compound  system  theory  remark  relative energy of the initial state (zero: separated neutral dangling bond and NH₃ gas molecule) [eV]  ΔE_TS vs. DB⁰ + NH₃(g) [eV]  relative energy of the final state (zero: separated neutral dangling bond and NH₃ gas molecule) [eV]
threefold-coordinated C atom (Si_3≡C•) near the interface of SiO₂ on polar 4H-SiC faces  0.8 Å into the 4H-SiC from interface 2, the C face, (000-1), of 4H-SiC against SiO2, total charge 0, reaction: C• + NH3 → C-NH2 + H  r²SCAN+rVV10  one path at one site in one model; not checked against measurements  0.54  2.38  1.67